Computed values

formula & symmetry & system & method & calculated bandgap energy [eV] \\
\hline
Nb₂AsP & Pc & uniaxial strain ε = -0.75% along [001] & DFT (PBEsol) & 0.0 \\
LaLuTaNbO₈ & P2 & - & DFT (PBEsol) & 3.5 \\